Compound & System & Method & Remark & Result \\
\hline
the aqueous reaction Si(OH)3(CH=CH2) + HF → CH2(=CH2) + SiF(OH)3 & undissociated molecules at 1 mol/L in pure water, no explicit solvent & r2SCAN-D4/SMD//B3LYP-D4 & checked against only a few measurements; the continuum hydrates HF too weakly & Δ$_r$G(25 °C) -142.1 kJ/mol \\
gaseous SnMe2(OMe)2 & name: dimethoxodimethyltin & binary-encounter-Bethe (BEB) theory on Hartree-Fock orbitals with an ωB97M-V threshold & not checked against measurements & electron-impact ionization rate constant (Maxwellian EEDF, T$_e$ = 2 eV) 3e-16 m³/s; electron-impact ionization rate constant (Maxwellian EEDF, T$_e$ = 3 eV) 2.7e-15 m³/s; electron-impact ionization rate constant (Maxwellian EEDF, T$_e$ = 5 eV) 2e-14 m³/s; electron-impact ionization rate constant (Maxwellian EEDF, T$_e$ = 10 eV) 1.1e-13 m³/s \\